First-principles data

- BaAg2MoS4 (space group I222): hybrid DFT (HSE06) (remark: not the ground state) largest spin moment on one atom 1.337 μB